Task: estimate the PW91 result for HfMnSi2 (Pmn21).
Answer: computed VBM–CBM gap 0.00 eV

Q: What does PBEsol give for Ca2ZrTiO6 (Amm2)?
A: The computed VBM–CBM gap is 2.97 eV.